Within r²SCAN, Hf5ZrAlAs2 (space group Amm2) is found to have a density of states within about 0.4 eV of the Fermi energy of 0.336 states/eV per atom, a polycrystalline shear modulus in the Voigt-Reuss-Hill approximation of 72.63 GPa, a Hill Young's modulus EH of 184.3 GPa, an E_mix (ref. Zr6AlAs2 and Hf6AlAs2, both P-62m) of 16.83 meV atom⁻¹, an isotropic Poisson ratio (VRH) of 0.269 and a vL (polycrystal) of 4.589 km/s.

Within r²SCAN, Au3Sn2Sb2 (space group P-1) is found to have a density of states within about 0.4 eV of the Fermi energy of 0.397 states/eV per atom.

The Sb_Bi defect in YZrBi (space group I4/mmm) (on 1 of 10 sublattice sites) was studied in GGA-PBEsol, where its density of states within about 0.4 eV of the Fermi energy equals 0.916 states/eV per atom.

Within HSE, S substituting for Se in In3Se (space group R-3m) (1 in 7) is found to have a density of states within about 0.4 eV of the Fermi energy of 0.333 states/eV per atom.

Ir substituting for Co in LaCoAl (space group Pbcm) (1 in 8) was studied in GGA-PBEsol, where its density of states within about 0.4 eV of the Fermi energy equals 0.755 states/eV per atom.

Within GGA-PBEsol, the Fe_Mo defect in Ti3MoRuCo (space group P4mm) (on 1 of 4 sublattice sites) is found to have a density of states within about 0.4 eV of the Fermi energy of 0.707 states/eV per atom.

Within SG4, Zn2Sn2BiAsSb2 (space group P1) is found to have a density of states within about 0.4 eV of the Fermi energy of 0.081 states/eV per atom and an E_mix (ref. ZnSnAsSb and ZnSnBiSb, both Cc) of 6.592 meV atom⁻¹.

The Cd_Mg defect in Mg2TiSn (space group P4/mmm) (on 1 of 16 sublattice sites) was studied in r²SCAN, where its density of states within about 0.4 eV of the Fermi energy equals 0.582 states/eV per atom.

Within AM05, the Pt_Ru defect in MgSc3Ru2 (space group P4/mmm) (on 1 of 8 sublattice sites) is found to have a density of states within about 0.4 eV of the Fermi energy of 0.545 states/eV per atom.

Within DFT-LDA, Ta2ZnBr2Cl4 (space group C2/m) (remark: doubtful: the average over energy may be far from the value at the Fermi level itself, and can even change the other way) is found to have a density of states within about 0.4 eV of the Fermi energy of 0.306 states/eV per atom.

The O_N defect in Zr4BN2 (space group Cmcm) (on 1 of 12 sublattice sites) was studied in GGA-PBEsol, where its density of states within about 0.4 eV of the Fermi energy equals 0.438 states/eV per atom.

RuZn6 (space group Fm-3m) was studied in WC, where its density of states within about 0.4 eV of the Fermi energy equals 0.348 states/eV per atom.

Within r²SCAN, the Cd_Zn defect in LaPt2Zn2 (space group I4/mmm) (on 1 of 10 sublattice sites) is found to have a density of states within about 0.4 eV of the Fermi energy of 0.427 states/eV per atom.

Within TASK, La3Ru (space group Pnma) is found to have a density of states within about 0.4 eV of the Fermi energy of 0.923 states/eV per atom.

Sr3AlO (space group Pm-3m) was studied in GGA-PBEsol, where its density of states within about 0.4 eV of the Fermi energy equals 0.686 states/eV per atom.

The As_S defect in 2H-niobium disulfide (on 1 of 16 sublattice sites) was studied in r2SCAN+D3(BJ) (remark: doubtful: the cells may differ in a second way, such as a distortion that only some of them made, so their differences needn't come from the stated change), where its density of states within about 0.4 eV of the Fermi energy equals 0.577 states/eV per atom.

Within rev-vdW-DF2, Cu2BiF8 (space group C2/m) is found to have a density of states within about 0.4 eV of the Fermi energy of 0.262 states/eV per atom, a spin polarization around the Fermi energy of -26.69 % and a largest atomic spin magnetic moment of 0.810 μB.

The Nb_Ti defect in Ta3Ti2C5 (space group R-3m) (16.7% Nb substitution) was studied in GGA-PBEsol, where its density of states within about 0.4 eV of the Fermi energy equals 0.295 states/eV per atom.

Within TASK, the neutral Ni_i defect in BaNbNiAs2 (space group I-4m2) (supercell of 25 atoms) is found to have a density of states within about 0.4 eV of the Fermi energy of 0.382 states/eV per atom.

Within vdW-DF-cx, the Ni_Cu defect in AuCu2InSn4 (space group P-3m1) (on 1 of 8 sublattice sites) is found to have a density of states within about 0.4 eV of the Fermi energy of 0.421 states/eV per atom.

Within LAK, Mg4RhNi (space group I422) is found to have a density of states within about 0.4 eV of the Fermi energy of 0.442 states/eV per atom.

HfAu4 (space group Fmmm) was studied in GGA-PBEsol (remark: doubtful: it relaxed to a cell whose proportions differ from the given one's by over 8%), where its density of states within about 0.4 eV of the Fermi energy equals 0.400 states/eV per atom.

The neutral Va_V defect (next to 13 V and 1 Zn) in V7Zn (space group R-3m) (supercell of 32 atoms) was studied in r2SCAN+D3(BJ)-ATM, where its density of states within about 0.4 eV of the Fermi energy equals 1.173 states/eV per atom.

Within r²SCAN, Fe3Pt6MnNi2 (space group C2/m) (remark: not the ground state) is found to have a density of states within about 0.4 eV of the Fermi energy of 0.646 states/eV per atom, a spin polarization around the Fermi energy of -58.29 %, a polycrystalline shear modulus in the Voigt-Reuss-Hill approximation of 89.57 GPa, a Hill Young's modulus EH of 236.1 GPa, a largest atomic spin magnetic moment of 4.045 μB and an E_mix (ref. FePt2Ni and FePt2Mn, both P4/mmm) of 12.54 meV atom⁻¹.